Simulation summary

orthorhombic Fe$_6$B$_2$Ge (space group Immm), aluminum-for-boron substitution (Al$_{B}$) (next to 1 B and 8 Fe), 1 in 8 by DFT-r2SCAN => density of states within about 0.4 eV of the Fermi energy 0.606 states/eV per atom, spin polarization ratio near the Fermi energy -37.89 %, M$_{tot}$ per cell 53.03 Bohr magnetons, maximum spin magnetic moment on a single atom 2.612 Bohr magnetons
tetragonal FeSi$_2$ (space group P4/mmm) by r2SCAN+SOC => density of states within about 0.4 eV of the Fermi energy 0.377 states/eV per atom
Ta2Mo9 (space group P-1), Nb substituting for Ta, 1 in 6 by DFT-r2SCAN => density of states within about 0.4 eV of the Fermi energy 0.477 states/eV per atom
tetragonal Y$_2$TiPd$_9$ (space group P4/mmm), neutral yttrium self-interstitial (Y$_{i}$), 24-atom cell by MS-PBEl (remark: doubtful: the cell's symmetry or starting geometry may have kept it from a lower structure) => density of states within about 0.4 eV of the Fermi energy 0.312 states/eV per atom
tetragonal Sr$_2$ZnGa$_3$Al$_4$ (space group P$\bar{4}$m2), mercury-for-gallium substitution (Hg$_{Ga}$) (4-fold site), 1 in 12 by r2SCAN+SOC => density of states within about 0.4 eV of the Fermi energy 0.242 states/eV per atom
FeTi2Si2 (space group C2/m) by DFT-PBEsol (remark: doubtful: the average over energy may be far from the value at the Fermi level itself, and can even change the other way) => density of states within about 0.4 eV of the Fermi energy 0.677 states/eV per atom
Ca3Cu2Mn2As4 (space group P-3m1), Bi substituting for As (3-fold site), 1 in 12 by DFT (LDA) => density of states within about 0.4 eV of the Fermi energy 0.270 states/eV per atom, M$_{tot}$ per cell 0.028 Bohr magnetons, maximum spin magnetic moment on a single atom 4.206 Bohr magnetons
tetragonal Ti$_2$RhCuAl$_8$ (space group P4/mmm), mercury-for-aluminum substitution (Hg$_{Al}$) (next to 5 Al, 2 Rh and 2 Ti), 1 in 16 by DFT-HSE06 => density of states within about 0.4 eV of the Fermi energy 0.375 states/eV per atom